Formula  Symmetry  Functional  Electron effective mass [m_e]
Zn2Sn2SbP3  C2  HSE06 hybrid DFT  0.09